According to DFT (LDA), TiSiO4 [P63mc] has a calculated bandgap of 4.1 eV.